{"formula": "YScC", "sg": "P2/m", "xc": "LDA (VWN)", "remark": "doubtful: it includes the strain energy of another functional's geometry", "mixing energy relative to Y₂C and Sc₂C in the R3̄m structure [meV atom⁻¹]": 18.93}